Calculated properties

The reaction [C8H17O3P]H* + HfCp(NMe2)3 → [C8H17O3P]Hf(C5H5)(NMe2)2* + HNMe2 (HfCp(NMe2)3 = (cyclopentadienyl)tris(dimethylamido)hafnium) at a full inhibitor layer of octylphosphonic acid (bound by OctPO3H2 + OH* → PC8H17O3* + H* + H2O; 5.0 per nm²), less one molecule per cell, on amorphous HfO₂ with 6.7 OH/nm² (supercell area 1.19 nm², p_gas = 10 Pa) was studied in transition-state theory on optB88-vdW//r2SCAN+rVV10 (remark: not checked against measurements; from a constrained structure, not a true saddle; one patch of a glass that a learned potential made; the final products' energy is unknown; the reference layer relaxed to a lower form; with estimated vibrations), where its log10 of the net rate per site in s⁻¹ at 150 °C, ignoring competing reactions equals -56.2, its log10 of the net rate per site in s⁻¹ at 250 °C, ignoring competing reactions equals -46.8 and its log10 of the net rate per site in s⁻¹ at 350 °C, ignoring competing reactions equals -40.4.
Within rev-vdW-DF2//r2SCAN+rVV10, the reaction Mo(CO)6 → Mo(CO)5* + CO* at a full inhibitor layer of aniline (bound by aniline → C6H6N* + ½ H2; 2.7 per nm²) on bare W(110) (1.48 nm² cell) (remark: not checked against measurements; the top may be a constrained point on the way into the layer) is found to have an energy of the transition state with respect to the separated reactants of 0.09 eV and a ΔE_TS, inhibited minus uninhibited surface, each at its best site of 4.93 eV.
Within r2SCAN+rVV10, the reaction Mo(CO)6 → Mo(CO)5* + CO at a full inhibitor layer of octylphosphonic acid (bound by OctPO3H2 + OH* → PC8H18O3* + H2O; 4.1 per nm²), less one molecule per cell, on amorphous SiO₂ with 4.1 OH/nm² (simulation cell cross-section 1.45 nm²) (remark: not checked against measurements; one patch of a glass that a learned potential made; the reference layer relaxed to a lower form; the slab has a lower form) is found to have an E(adsorbed products) − E(separated reactants) of 0.82 eV.
Within transition-state theory on optB88-vdW//r2SCAN+rVV10, the reaction Ru(tmm)(CO)3 → Ru(tmm)(CO)2* + CO* (Ru(tmm)(CO)3 = tricarbonyl(trimethylenemethane)ruthenium) at a full inhibitor layer of imidazole (bound by imidazole → C3H3N2* + ½ H2; 4.4 per nm²), less one molecule per cell, on clean Ru(0001) (supercell area 1.57 nm², p_gas = 10 Pa) (remark: not checked against measurements; from a constrained structure, not a true saddle; the inhibitors move aside, over an unknown barrier; the product can fall back, so it assumes a further step that takes 1 s; the top may be a constrained point on the way into the layer; with estimated vibrations) is found to have a log10 of the net rate per site in s⁻¹ at 150 °C, ignoring competing reactions of -9.2, a log10 of the net rate per site in s⁻¹ at 250 °C, ignoring competing reactions of -10.2 and a log10 of the net rate per site in s⁻¹ at 350 °C, ignoring competing reactions of -10.8.
Within transition-state theory on rev-vdW-DF2//r2SCAN+rVV10, the reaction C6H17N2Si* → CH2* + C5H15N2Si* at a full inhibitor layer of bis(dimethylamino)dimethylsilane (bound by SiMe2(NMe2)2 → SiC6H17N2* + ½ H2; 2.0 per nm²) on clean Mo(110) (simulation cell cross-section 1.54 nm²) (remark: r2SCAN+rVV10 missed its lab check on layers' densities and losses; with estimated vibrations) is found to have a k_B T² d ln k_fwd/dT at 250 °C of 0.18 eV, a log10 of the forward rate constant in s⁻¹ at 250 °C of 11.1 and a log10 of the site-normalised forward rate (s⁻¹) at 250 °C, reverse step neglected of 11.1.
The reaction RuO4 → RuO4* (between the inhibitors) at a full inhibitor layer of thiophene (bound by thiophene → C4H3S* + ½ H2; 4.7 per nm²) on clean Cu(111) (supercell area 1.48 nm², p_gas = 10 Pa) was studied in transition-state theory on optB88-vdW//r2SCAN+rVV10 (remark: not checked against measurements; from a constrained structure, not a true saddle; the inhibitors move aside, over an unknown barrier; the top may be a constrained point on the way into the layer; with estimated vibrations), where its log10 of the reverse rate constant in s⁻¹ at 250 °C equals 2.0 and its log10 of the reactive uptake coefficient at 250 °C equals -2.2.
Within transition-state theory on optB88-vdW//r2SCAN+rVV10, the reaction O-H* + MoCl5 → O-MoCl4* + HCl at a full inhibitor layer of bis(dimethylamino)dimethylsilane (bound by SiMe2(NMe2)2 + H* → SiC4H12N* + C2H7N; 2.0 per nm²) on amorphous MoO₃ surface bearing 4.1 OH groups per square nanometer, a model of the native oxide on Mo metal (supercell area 1.46 nm², p_gas = 10 Pa) (remark: not checked against measurements; a structure isn't fully relaxed; from a constrained structure, not a true saddle; its electronic state is in doubt; one patch of a glass that a learned potential made; with estimated vibrations) is found to have an Arrhenius activation energy of the reaction from the adsorbed state at 400 °C of 0.58 eV and a common logarithm of the forward reaction rate coefficient (per second, from the adsorbed state) at 400 °C of 9.8.
The reaction [C6H6N]* + Ru(tmm)(CO)3 → [C6H6N]Ru(tmm)(CO)2* + CO (Ru(tmm)(CO)3 = tricarbonyl(trimethylenemethane)ruthenium) at a full inhibitor layer of aniline (bound by aniline → C6H6N* + ½ H2; 3.0 per nm²) on clean Rh(111) (simulation cell cross-section 0.99 nm²) was studied in r2SCAN+rVV10 (remark: not checked against measurements; an unconfirmed saddle; r2SCAN+rVV10's magnetism here may be an artefact), where its energy of the transition state with respect to the separated reactants equals 1.33 eV and its transition-state energy relative to the adsorbed state equals 2.13 eV.
The reaction O-H* + HfCl4 → O-HfCl3* + HCl at a full inhibitor layer of aniline (bound by aniline + OH* → C6H6N* + H2O; 3.3 per nm²) on hydroxylated hexagonal La2O3(0001), with 10.0 OH per nm² (1.20 nm² cell, gas at 10 Pa) was studied in transition-state theory on r2SCAN+rVV10 (remark: not checked against measurements; from a constrained structure, not a true saddle; the slab has a lower form; the surface has many forms, and lower ones may exist; with estimated vibrations), where its log10 of the net rate per site in s⁻¹ at 150 °C, ignoring competing reactions equals -9.7, its log10 of the net rate per site in s⁻¹ at 250 °C, ignoring competing reactions equals -7.6 and its log10 of the net rate per site in s⁻¹ at 350 °C, ignoring competing reactions equals -6.2.
The reaction Mo(CO)6 → Mo(CO)5* + CO* at a full inhibitor layer of ethanethiol (bound by EtSH → C2H5S* + ½ H2; 5.0 per nm²) on clean TiN(100) surface (simulation cell cross-section 1.78 nm²) was studied in r2SCAN+rVV10, where its Bader partial charge on the reacting Ti atom in the transition-state structure equals 1.89 e, its Bader partial charge on the reacting Mo atom in the transition-state structure equals 1.37 e and its Bader partial charge on the reacting C atom in the transition-state structure equals 0.83 e.
H2 adsorbed on amorphous Si3N4 with 4.3 NH2 and 4.3 NH per nm², carrying the product of N-H* + Ru(EtCp)(NC4H4) → N-Ru(EtCp)* + pyrrole (supercell area 1.16 nm², p_gas = 10 Pa) was studied in transition-state theory on HSE06-D3(BJ)//r2SCAN+rVV10 (remark: not checked against measurements; one patch of a glass that a learned potential made; the precursor's own reaction is doubtful; the slab has a lower form), where its log10 of the equilibrium fractional coverage of the molecular (non-dissociated) precursor state at 250 °C, ignoring its reactions equals -7.4.
Within rev-vdW-DF2//r2SCAN+rVV10, the reaction RuEt(CO)2* + H2 → RuH(CO)2* + C2H6 on wurtzite CoO(0001) with 5.7 bridging OH per nm² (a model of cobalt's native oxide), carrying the product of O-H* + RuCpEt(CO)2 → O-RuEt(CO)2* + CpH (simulation cell cross-section 1.40 nm²) (remark: not checked against measurements; this method nearly closes the oxide's gap) is found to have an E(adsorbed products) − E(separated reactants) of -0.75 eV, a ΔE_rxn (separated reactants → separated products) of -0.53 eV and a by-product desorption energy of 0.22 eV.
Within transition-state theory on optB88-vdW//r2SCAN+rVV10, the reaction [C2H3O2]* + CoCp2 → C5H5* + [C2H3O2]Co(C5H5)* (CoCp2 = bis(cyclopentadienyl)cobalt) at a full inhibitor layer of acetic acid (bound by AcOH → C2H3O2* + ½ H2; 6.8 per nm²), less one molecule per cell, on clean Co(0001) (supercell area 1.47 nm², p_gas = 10 Pa) (remark: not checked against measurements; an unconfirmed saddle; its electronic state is in doubt; with estimated vibrations) is found to have a common logarithm of the forward reaction rate coefficient (per second, from the adsorbed state) at 250 °C of -5.7.
MoCl5 adsorbed on GaN(0001) surface terminated by OH on three quarters of the top Ga and by H₂O on the remaining quarter (simulation cell cross-section 1.05 nm²) was studied in r2SCAN+rVV10 (remark: a lower, reacted state exists; includes a surface proton's move; the polar slab has an unscreened field; the slab has a lower form), where its minimum Mo(molecule)–O(surface) distance equals 1.83 angstrom, its minimum Cl(molecule)–H(surface) distance equals 1.94 angstrom, its maximum Mo-Cl bond elongation upon adsorption equals 10 % and its net Bader charge of the adsorbed molecule equals -0.41 e.
The reaction Ru(tmm)(CO)3 → Ru(tmm)(CO)2* + CO (Ru(tmm)(CO)3 = tricarbonyl(trimethylenemethane)ruthenium) at a full inhibitor layer of aniline (bound by aniline → C6H6N* + H*; 2.7 per nm²), less one molecule per cell, on bare amorphous Al2O3 (1.11 nm² cell) was studied in ωB97M-V//r2SCAN+rVV10 (remark: not checked against measurements; one patch of a glass that a learned potential made), where its E(adsorbed products) − E(separated reactants) equals 0.57 eV and its ΔE_rxn (separated reactants → separated products) equals 0.34 eV.
The reaction HfCl4 → HfCl3* + Cl* at a full inhibitor layer of butylphosphonic acid (bound by BuPO3H2 → PC4H10O3* + ½ H2; 4.8 per nm²) on clean Pt(111) (simulation cell cross-section 1.67 nm²) was studied in rev-vdW-DF2//r2SCAN+rVV10 (remark: not checked against measurements; from a constrained structure, not a true saddle; the inhibitors move aside, over an unknown barrier), where its energy of the transition state with respect to the separated reactants equals 1.72 eV, its transition-state energy relative to the adsorbed state equals 2.44 eV and its ΔE_TS, inhibited minus uninhibited surface, each at its best site equals 2.92 eV.